amorphous Si63Sr24B13 oxynitride with 55% N by r2SCAN with HSE06's shift (remark: a learned potential made the glass) => calculated optical band gap Eg from the Tauc plot 4.699 eV, refractive index n at λ = 633 nm 1.811